Simulation summary

Formula  System  Method  Work function for an areal density of 0.8 adsorbates per nm² [eV]  Layer-averaged Bader charge of the adsorbates at a surface density of 0.8 nm⁻² [e]  Work function for an areal density of 2.5 adsorbates per nm² [eV]  Layer-averaged Bader charge of the adsorbates at a surface density of 2.5 nm⁻² [e]  Work function for an areal density of 4.2 adsorbates per nm² [eV]  Layer-averaged Bader charge of the adsorbates at a surface density of 4.2 nm⁻² [e]
Al(CH$_{3}$) adsorbed on Mo(111)  1.2 nm² cell  rev-vdW-DF2  4.08  0.19  3.85  0.20  3.77  0.26